DFT results

[DFT-r2SCAN] Ga2ZnCa2Si (P-6m2): net spin moment = 0.0 μB per atom
[DFT-PBEsol] CaLa3Sb2 (I4mm): net spin moment = 0.0 μB per atom